Computed values

Task: estimate the r2SCAN result for NaZr2F8 (C2/m, monoclinic).
Answer: mean net atomic charge of Na from Bader analysis 0.93 e, mean net atomic charge of Zr from Bader analysis 2.64 e and mean net atomic charge of F from Bader analysis -0.78 e

Q: What does r2SCAN give for Sc3Ir4Al (Pmmm, orthorhombic)?
A: The mean net atomic charge of Sc from Bader analysis is 1.63 e, the mean net atomic charge of Ir from Bader analysis is -1.74 e and the mean net atomic charge of Al from Bader analysis is 2.08 e.

Q: What does r2SCAN+rVV10 give for CHKN2 (P2_12_12_1, orthorhombic)?
A: The mean net atomic charge of K from Bader analysis is 0.86 e, the mean net atomic charge of C from Bader analysis is 1.69 e, the mean net atomic charge of N from Bader analysis is -1.50 e and the mean net atomic charge of H from Bader analysis is 0.45 e.

Task: estimate the r2SCAN result for Co2AuAl3 (P4/mmm, tetragonal).
Answer: mean net atomic charge of Co from Bader analysis -1.99 e, mean net atomic charge of Au from Bader analysis -1.62 e and mean net atomic charge of Al from Bader analysis 1.87 e

Q: What does r2SCAN give for Ca6Si2Bi (Immm)?
A: The mean net atomic charge of Ca from Bader analysis is 1.23 e, the mean net atomic charge of Si from Bader analysis is -1.98 e and the mean net atomic charge of Bi from Bader analysis is -2.18 e.

Q: What does r2SCAN give for Sr2NiSi (Amm2, orthorhombic)?
A: The mean net atomic charge of Sr from Bader analysis is 1.26 e, the mean net atomic charge of Ni from Bader analysis is -1.24 e and the mean net atomic charge of Si from Bader analysis is -1.27 e.

Q: What does r2SCAN give for Na2Be2F7 (C2/m, monoclinic)?
A: The mean net atomic charge of Na from Bader analysis is 0.92 e, the mean net atomic charge of Be from Bader analysis is 1.78 e and the mean net atomic charge of F from Bader analysis is -0.77 e.

Q: What does r2SCAN give for La2Cu3AgGe4 (P-4m2, tetragonal)?
A: The mean net atomic charge of La from Bader analysis is 1.55 e, the mean net atomic charge of Cu from Bader analysis is -0.25 e, the mean net atomic charge of Ag from Bader analysis is -0.38 e and the mean net atomic charge of Ge from Bader analysis is -0.49 e.

Q: What does r2SCAN give for Pt2CuAg (R3m)?
A: The mean net atomic charge of Pt from Bader analysis is -0.29 e, the mean net atomic charge of Cu from Bader analysis is 0.37 e and the mean net atomic charge of Ag from Bader analysis is 0.20 e.

Task: estimate the r2SCAN result for VPd14Pt (P4/mmm, tetragonal).
Answer: mean net atomic charge of V from Bader analysis 1.31 e, mean net atomic charge of Pd from Bader analysis -0.08 e and mean net atomic charge of Pt from Bader analysis -0.22 e

Q: What does r2SCAN+rVV10 give for Ca2PtSb (P2_1/m, monoclinic)?
A: The mean net atomic charge of Ca from Bader analysis is 1.38 e, the mean net atomic charge of Pt from Bader analysis is -1.71 e and the mean net atomic charge of Sb from Bader analysis is -1.06 e.

Q: What does r2SCAN give for Ti4Ga2CN (P-3m1, trigonal)?
A: The mean net atomic charge of Ti from Bader analysis is 1.49 e, the mean net atomic charge of Ga from Bader analysis is -0.98 e, the mean net atomic charge of C from Bader analysis is -2.06 e and the mean net atomic charge of N from Bader analysis is -1.92 e.

Q: What does r2SCAN give for La3Mg2In (P4/mmm, tetragonal)?
A: The mean net atomic charge of La from Bader analysis is 0.87 e, the mean net atomic charge of Mg from Bader analysis is -0.60 e and the mean net atomic charge of In from Bader analysis is -1.40 e.

Task: estimate the r2SCAN+rVV10 result for Li2InBr3 (P-4m2, tetragonal).
Answer: mean net atomic charge of Li from Bader analysis 0.89 e, mean net atomic charge of In from Bader analysis 0.74 e and mean net atomic charge of Br from Bader analysis -0.84 e

Task: estimate the r2SCAN+rVV10 result for C16H32CuN14O6 (P-1).
Answer: mean net atomic charge of Cu from Bader analysis 1.07 e, mean net atomic charge of C from Bader analysis 0.76 e, mean net atomic charge of O from Bader analysis -1.25 e, mean net atomic charge of N from Bader analysis -0.93 e and mean net atomic charge of H from Bader analysis 0.23 e

Q: What does r2SCAN give for HfNbAg2Ge4 (P4mm, tetragonal)?
A: The mean net atomic charge of Hf from Bader analysis is 1.54 e, the mean net atomic charge of Nb from Bader analysis is 1.07 e, the mean net atomic charge of Ag from Bader analysis is -0.17 e and the mean net atomic charge of Ge from Bader analysis is -0.57 e.

Task: estimate the r2SCAN+rVV10 result for AuCrTe2 (R-3m, rhombohedral).
Answer: mean net atomic charge of Au from Bader analysis -0.14 e, mean net atomic charge of Cr from Bader analysis 1.02 e and mean net atomic charge of Te from Bader analysis -0.44 e

Q: What does r2SCAN give for TaW3 (Immm, orthorhombic)?
A: The mean net atomic charge of Ta from Bader analysis is 0.79 e and the mean net atomic charge of W from Bader analysis is -0.26 e.

Q: What does r2SCAN give for Y6UO12 (R-3, rhombohedral)?
A: The mean net atomic charge of Y from Bader analysis is 2.24 e, the mean net atomic charge of U from Bader analysis is 2.97 e and the mean net atomic charge of O from Bader analysis is -1.37 e.

Task: estimate the r2SCAN result for Nb3GaC2 (P63/mmc).
Answer: mean net atomic charge of Nb from Bader analysis 1.43 e, mean net atomic charge of Ga from Bader analysis -0.63 e and mean net atomic charge of C from Bader analysis -1.84 e

Q: What does r2SCAN+rVV10 give for C10H4Cl2N2S (P-1)?
A: The mean net atomic charge of C from Bader analysis is 0.16 e, the mean net atomic charge of H from Bader analysis is 0.07 e, the mean net atomic charge of N from Bader analysis is -1.38 e, the mean net atomic charge of S from Bader analysis is 1.36 e and the mean net atomic charge of Cl from Bader analysis is -0.21 e.

Task: estimate the r2SCAN result for Rh2ZnSi (Fm-3m, cubic).
Answer: mean net atomic charge of Rh from Bader analysis -0.65 e, mean net atomic charge of Zn from Bader analysis 0.59 e and mean net atomic charge of Si from Bader analysis 0.71 e

Q: What does r2SCAN give for Ti6MoFe5 (Immm, orthorhombic)?
A: The mean net atomic charge of Ti from Bader analysis is 1.19 e, the mean net atomic charge of Mo from Bader analysis is -1.12 e and the mean net atomic charge of Fe from Bader analysis is -1.21 e.

Q: What does r2SCAN give for KNa2LiH4 (Cmcm)?
A: The mean net atomic charge of K from Bader analysis is 0.79 e, the mean net atomic charge of Na from Bader analysis is 0.83 e, the mean net atomic charge of Li from Bader analysis is 0.86 e and the mean net atomic charge of H from Bader analysis is -0.83 e.